FePtNi6 (space group P4/mmm) by LAK → net moment 1.0 μB/atom
Si₃N₂P₂ (space group Pm, No. 6) by DFT-PBE → density of states within about 0.4 eV of the Fermi level 0.102 states/eV per atom